Simulation summary

AlInGa2P3Sb [Pm] by DFT (PBEsol) → ΔH_mix relative to In2Ga2P3Sb (R3m) and Al2Ga2P3Sb (R3m) -1.974 meV/atom